Na2Fe(CO3)(SO4) (P21/m) by r2SCAN+U shifted to the HSE06 gap => onset of direct absorption at 1 per μm 5.27 eV, calculated onset above band gap 1.05 eV, onset of direct absorption at 10 per μm 5.32 eV, direct absorption at 589 nm 0.00 per μm, efficiency of an ideal solar cell 0.5 μm thick by direct absorption 0.0 %
Sc₂MgPd₂ (P4/mbm, No. 127) by r2SCAN => reflectance (450 nm) 45 %, reflectance (550 nm) 54 %, reflectance (633 nm) 58 %, reflectance (650 nm) 59 %
Ba2Pt6SnAs (C2/m) by r2SCAN => states at Fermi level with spin-orbit coupling 0.37 per eV per atom
LiMnAlF₆ (P3̄1c, No. 163) by r2SCAN+U => largest spin moment within a sphere 4.32 μB, mean spin splitting in the top 1 eV of filled states 0.002 eV, mean spin splitting in the bottom 1 eV of empty states 0.005 eV, best other order less best altermagnet 0.2 meV per magnetic atom
Cs3Mg2Cl7 (I4/mmm) by r2SCAN+rVV10 => bulk modulus 29 GPa
Sc₇Rh₂Te₂ (Imm2, No. 44) by r2SCAN => calculated band gap 0.00 eV
Ca₂Ir₃InGa₄ (P4̄m2, No. 115) by r2SCAN => colour CIELAB (L*) 81, colour CIELAB (a*) 2, colour CIELAB (b*) 4, colour CIELAB (C*) 4
Au₄Zn₃In (Pmma, No. 51) by r2SCAN => volume 16.7 Å³ per atom
Y8CTe4S3 (R-3m) by r2SCAN => states at the Fermi level per eV per atom of its element (Y 4d) 0.57, states at the Fermi level per eV per atom of its element (C 2p) 0.065, states at the Fermi level per eV per atom of its element (Te 5s) 0.004, states at the Fermi level per eV per atom of its element (Te 5p) 0.074, states at the Fermi level per eV per atom of its element (S 3p) 0.046
Yb₅Mn₂O₁₂ (C2/m, No. 12) by r2SCAN+U => volume 12.0 Å³ per atom
NiTa2O6 (P321) by r2SCAN+U => electron mass (in the ab plane) 4.7 m_e, electron mass (along c) 1.4 m_e
CaCu₂GaAl (P4/nmm, No. 129) by r2SCAN => interband ε2 (0.5 eV) 93, interband ε2 (0.75 eV) 52, interband ε2 (1 eV) 30, interband ε2 (1.25 eV) 22, interband ε2 (1.5 eV) 17, interband ε2 (2 eV) 12